First-principles data

Compound  Space group  System  Functional  Energy of cleavage [J m-2]
BiSc2SbTe6  Cm  isolated sheet, 1 ML  HSE06+D3  0.22